First-principles data

We ran HSE06 on a film, in (100) orientation, of Ta$_{4}$Cr (parent-cubic {210} orientation, thickness of about 7 Å, with replacement of the outermost tantalum by niobium) and found that its WF is 3.91 eV.
We ran r²SCAN+SOC on the (001) surface of V11Ir (space group Immm) (6.2 Å film) and found that its WF is 4.84 eV.
When the (0001) surface of GdCd$_{3}$ (space group P6$_{3}$/mmc, #194) (7.4 Å thin film) is calculated with HSE06, the WF is 3.71 eV.
When the (010) surface of Zr$_{2}$ZnAl (space group Amm2, #38) (5.0 Å thin film) is calculated with PBEsol, the WF is 3.40 eV.
We ran rMS-RPBEl on the (11$\bar{2}$0) surface of NaZr$_{2}$AsTe$_{2}$ (space group R$\bar{3}$m, #166) (7.9 Å thin film) and found that its WF is 3.94 eV.
We ran MS1 on the (100) surface of YAu$_{2}$Ga$_{2}$ (space group P4/nmm, #129) (10.6 Å thin film) and found that its WF is 4.41 eV.
When the (001) surface of Ca$_{2}$LaIr (space group Pnma, #62) (9.8 Å thin film) is calculated with r2SCAN, the WF is 2.66 eV.
We ran HSE06 on the (100) surface of Y2Sc2CSb2 (space group I4/mmm) (8.9 Å film) and found that its WF is 3.38 eV.
When the (11$\bar{2}$0) surface of AuAg$_{3}$In (space group R3m, #160) (8.9 Å thin film) is calculated with r2SCAN, the WF is 4.17 eV.
When the (311) surface of L12 NbRu$_{3}$ (space group Pm$\bar{3}$m, #221) (4.6 Å thin film) is calculated with LDA, the WF is 4.41 eV.
We ran r2SCAN on the (100) surface of PtTe$_{5}$ (space group P2/m, #10) (20.4 Å thin film) and found that its WF is 4.98 eV.
We ran PBEsol on the (11-20) surface of LaRhCuZn (space group R3m) (4.3 Å film) and found that its WF is 3.91 eV.